DFT results

DFT-r2SCAN predicts that FrPb(CO<sub>3</sub>)F [P-6m2] has an energy above hull of 0.0 meV/atom, a density of 6.51 g/cm³ and a formation energy with spin-orbit coupling of -1.841 eV/atom.
r2SCAN+rVV10 predicts that Cs<sub>2</sub>RbAcBr<sub>6</sub> [P2<sub>1</sub>/c] has a quadrupole coupling size (Rb) of 5.58 MHz, a highest NQR line (Rb) of 2.81 MHz, a field gradient Vzz (Ac) of 2.88 ×10²¹ V/m² and a field gradient's asymmetry (Ac) of 0.57.
DFT-r2SCAN gives Ti<sub>6</sub>Rh<sub>7</sub>Al<sub>16</sub> [Fm-3m] an electrons per atom (filled shells, Ti 3d) of 2.9, a band centre from the Fermi level (filled shells, Ti 3d) of -1.16 eV, an electrons per atom (filled shells, Rh 4d) of 8.5, a band centre from the Fermi level (filled shells, Rh 4d) of -3.13 eV, an electrons per atom (filled shells, Al 3p) of 2.2 and a band centre from the Fermi level (filled shells, Al 3p) of -3.52 eV.
DFT-r2SCAN gives Mg5Zr3 [P4/mmm] a formation energy of 0.00 eV per atom.
DFT-r2SCAN gives Eu<sub>2</sub>RhSbO<sub>7</sub> [Imma] a mean Bader charge (Eu) of 2.02 e, a mean Bader charge (Rh) of 1.52 e, a mean Bader charge (Sb) of 3.05 e and a mean Bader charge (O) of -1.23 e.
r2SCAN+U gives Na<sub>2</sub>Ni(PO<sub>4</sub>)F [P2<sub>1</sub>/c] an electron mass (along b) of 19 m_e.
DFT-r2SCAN predicts that Sr<sub>2</sub>AgSi<sub>3</sub> [Fmmm] has a states at the Fermi level of 0.12 per eV per atom.
DFT-r2SCAN predicts that VNi<sub>6</sub>Sn [P4/mmm] has a states at the Fermi level per eV per atom of its element (V 3d) of 1.19, a states at the Fermi level per eV per atom of its element (Ni 3d) of 0.48, a states at the Fermi level per eV per atom of its element (Sn 5s) of 0.010 and a states at the Fermi level per eV per atom of its element (Sn 5p) of 0.51.